r2SCAN+rVV10 gives an inhibitor layer of pinacolborane (bound by HBpin → HBpin*) on pristine TiN(100) (surface cell area 1.78 nm²) (remark: this method missed its lab check on layers' densities and losses; its electronic state is in doubt) a saturation uptake per unit area, until sites run out or further molecules gain over 0.5 eV less than the first of 2.2 molecules per nm².
rev-vdW-DF2//r2SCAN+rVV10 predicts that an inhibitor layer of pyridine (bound by pyridine → pyridine*) on amorphous-like RuO₂ layer on Ru(0001) with 3.8 surface OH per nm² (modelling Ru's native oxide) (surface cell area 1.57 nm²) (remark: r2SCAN+rVV10 missed its lab check on layers' densities and losses; its electronic state is in doubt; one more molecule would fit; one patch of a glass that a learned potential made) has a saturation uptake per unit area, until sites run out or further molecules gain over 0.5 eV less than the first of 1.9 molecules per nm².